Calculated properties

r2SCAN+D3(BJ) predicts that a neutral Sn antisite on the Se site (Sn_Se) (next to 3 Sn) in tin platinum selenide (SnPtSe₄) (P-3m1) (24 atoms per supercell, pure elements as reference) has a formation energy of 1.67 eV.